When EuLa2O4I (P4/mmm) is calculated with MACE-MPA-0 (machine-learned potential), the E_form is -3.10 eV per atom.
When rhombohedral GaIn3ScN5 (R3m, #160) is calculated with AM05, the theoretical E_gap is 0.50 eV.
When orthorhombic CuSbTe2 (Pnma, #62) is calculated with PBEsol, the lowest zone-center optical phonon frequency (negative if imaginary) is 18.67 cm^-1.
When tetragonal CuScMg2 (I4/mmm, #139) is calculated with PET-OMat-S (machine-learned potential) (remark: without LO-TO splitting), the top zone-centre optical mode is 249 cm^-1.
We ran PET-MAD-S 1.6+D3(BJ) (machine-learned potential) on HgB2C8N8 (P-3m1) (+1.5% biaxial strain in the (0001) plane) and found that its lowest zone-center optical phonon frequency (negative if imaginary) is 52.65 cm^-1.
We ran PBEsol on trigonal AlScN2 (P3m1, #156) and found that its theoretical direct gap Eg,dir is 3.218 eV.
We ran MACE-MPA-0 (machine-learned potential) on trigonal Pd9FeHf2 (P-3m1, #164) (remark: not the ground state) and found that its E_form is -0.62 eV per atom.
When KSrP (F-43m) is calculated with vdW-DF2 (remark: doubtful), the hole effective mass mh* harmonically averaged over directions is 1.401 m_e.
When tetragonal CuBa2O2F2 (I4/mmm, #139) is calculated with r²SCAN (remark: without LO-TO splitting), the top zone-centre optical mode is 530 cm^-1.
When tetragonal Pt2CaSiGe (I4mm, #107) is calculated with SevenNet-l3i5 (machine-learned potential), the elastic modulus C44 is 26.37 GPa, the νH is 0.434, the polycrystalline longitudinal elastic wave velocity vl is 3.443 km/s, the transverse sound velocity vt of the polycrystalline aggregate is 1.174 km/s and the Debye characteristic temperature from elastic data is 150.1 K.
We ran r²SCAN on monoclinic Rb4SeS5 (Cm, #8) and found that its E_form is -0.98 eV per atom.
We ran r²SCAN on Hf2TaCN2 (I4mm) and found that its ρ0λ along c is 26.93 10⁻¹⁶ Ω m².